First-principles data

crystal & symmetry & system & theory & result \\
\hline
Cs2GeCl3I3 & R3m & - & DFT (PBEsol) & mean atomic volume 37 Å³ per atom \\
GaAlNAs & No. 25 & -3% uniaxial strain along [001], other dimensions held & SCAN & electronic DOS in a window of about ±0.2 eV centered on the Fermi energy 0.107 states/eV per atom \\
TaWS$_{4}$ & No. 187 & - & rVV10 & formation energy per atom -1.0 eV atom⁻¹ \\
NbTiN$_{2}$ & No. 123 & +2% biaxial strain in the (100) plane & rev-vdW-DF2 & electronic DOS in a window of about ±0.2 eV centered on the Fermi energy 0.480 states/eV per atom; Fermi-surface average of v$_{F}$ 7.492 10⁵ m/s; strain energy 13.90 meV/atom; average in-plane stress (tensile positive) 10.92 GPa \\